First-principles data

[MACE-MPA-0 (machine-learned potential)] LaY2LuO6 [Cm]: lowest optical phonon at the zone centre (negative if imaginary) = 68.83 cm⁻¹
[r²SCAN] LaLuSc₂O₆ [P3̄m1, trigonal], +0.5% isotropic strain within the (0001) plane: electron effective mass = 0.95 m_e
[SCAN] Al3P2As [P3m1], +2.25% shear strain between [1-100] and [11-20]: theoretical smallest direct gap = 2.783 eV
[GGA-PBEsol] HgPbSe₂ [P3m1, trigonal]: volume = 33.4 Å³/atom
[GGA-PBE] gallium phosphide [F4̄3m, cubic], using the GaAs cell parameters: theoretical smallest direct gap = 0.562 eV [expt.: unstrained GaP (F-43m): smallest direct gap = 2.74 eV (approximate)]
[GGA-PBEsol] NaH [Fm-3m]: Poisson's ratio (Hill average) = 0.170, longitudinal speed of sound in a polycrystal = 5.955 km/s, transverse speed of sound in a polycrystal = 3.756 km/s, elastic Debye temperature = 513.6 K
[SevenNet-l3i5 (machine-learned potential)] ordered PdNiGe₀.₅Si₁.₅ [Pm, monoclinic], -0.5% isotropic strain within the (001) plane: energy relative to the unstrained cell = 0.303 meV/atom, mean in-plane stress, positive in tension = -0.656 GPa
[GGA-PBEsol] ordered Hf₀.₂₅Zr₀.₇₅O₂ [I4̄2m, tetragonal]: volume = 11.0 Å³/atom
[GGA-PBE] Pb₅C₃Ge₂ [R3m, rhombohedral]: density of states within about 0.2 eV of the Fermi level = 0.249 states/eV per atom
[rev-vdW-DF2] ordered Sn₀.₂₅Ge₀.₇₅S [Pm, monoclinic]: volume = 21.9 Å³/atom
[LDA] SnS2, sheet: electron effective mass = 0.39 m_e
[GGA-PBE] PbCdTe₂ [C2/m, monoclinic], -1% isotropic strain within the (001) plane: longest distance from Cd to its first shell of neighbours = 3.157 Å, strain normal to the (001) plane = 0.921 %
[GGA-PBEsol] ScZrCu₂ [Pm, monoclinic]: lattice constant a = 3.251 Å, lattice constant b = 4.264 Å, lattice constant c = 4.912 Å, density = 6.493 g/cm³, mean distance to the nearest neighbour = 2.632 Å, β of the conventional cell = 98.67 °
[LAK] W5Ta [Cmmm]: density of states within about 0.2 eV of the Fermi level = 0.358 states/eV per atom
[GGA-PBEsol] Cs₆OCl₄ [R3̄c, rhombohedral], +1% strain applied along the [0001] axis (remark: doubtful): hole mass (harmonic mean over directions) = 5.322 m_e
[PET-OMat-S (machine-learned potential)] VNb₂TaO₈ [Cmm2, orthorhombic], -1.5% biaxial strain parallel to (001), zero out-of-plane strain: energy relative to the unstrained cell = 7.563 meV/atom, mean in-plane stress, positive in tension = -6.783 GPa